1. clean W(110) surface, surface W atom (bonded to H and 10 W, and to C of the adsorbate; level with the adsorbate-free surface's top heavy atom) beside intact adsorbed Pt(MeCp)Me3, adsorbed at an areal density of 0.88/nm²: PBEsol ΔSCF on r2SCAN+rVV10 geometries (remark: its lab check passed, but had no case like this; partly dissociated, with a bond stretched by over 18%; at best metastable, as a reacted form is lower) W 4f7/2 binding energy (referenced to the Fermi level, calibrated to one measured line) 31.18 eV, XPS chemical shift of W 4f7/2 from the substrate component -0.21 eV